DFT results

Si-I, Sb_Si-N_i, charge 0, Cs symmetry, local vibrational mode: the highest of 3 | HSE06 at r2SCAN's lattice | vibrational wavenumber in the harmonic approximation using a cell with 64 sites and a single k point: 1032 cm-1
hydroxylated α-cristobalite SiO2(101) (single silanols, 4.9 OH/nm²), band of the Si-O stretch of OH bonded to Si (mixed with the motion of the slab's own bonds; bend of OH bonded to Si; one mode per cell) at the reacting site before the step O-HfCl3* + NH3 → O-HfCl2(NH2)* + HCl (earlier: HfCl4 binds at O-H and loses Cl as HCl), 1.6 nm² per periodic cell | GGA-PBEsol (remark: such values missed their lab check in r2SCAN+rVV10) | harmonic vibrational frequency: 953 cm-1
β-Si3N4(0001) with 6.0 NH2 and 6.0 NH per nm², gain peak (mostly the antisymmetric N-H stretch of hydrogen-bonded NH2 bonded to Si) in the infrared difference spectrum (after less before, reacting groups only, field normal to the surface, 20 cm-1 line width) of the step N-H* + HfCp(NMe2)3 → N-Hf(C5H5)(NMe2)2* + HNMe2, 1.5 nm² cell | r2SCAN+rVV10 (remark: such values missed their lab check in r2SCAN+rVV10; the product may have lower forms) | harmonic vibrational frequency: 3560 cm-1